formula, system, method, remark, result
α-cristobalite SiO2(101) with 4.9 single silanols per nm², "reaction O-H* + SiH3(NSi2H6) → O-SiH3* + disilazane (first ligand exchange), 1.63 nm² cell", r2SCAN+rVV10, not checked against measurements, "binding energy before reaction (negative if bound) -0.51 eV; reaction energy from separated reactants to separated products -0.48 eV; pre-desorption reaction energy, from separated reactants to adsorbed products -0.92 eV; product desorption energy 0.44 eV"
"mono-H-terminated Si(111), one H per top-layer Si", "etch step (*Si)2SiCl2 + HCl(g) → (*Si)SiCl3 + *SiH (HCl breaking the Si-Si back bond; once the site has reacted with 1 HCl), 1.15 nm² supercell", rev-vdW-DF2//r2SCAN+rVV10, not checked against measurements, initial-state adsorption energy E_ads (negative values indicate binding) -0.21 eV; ΔE from the separated reactants to the product -0.38 eV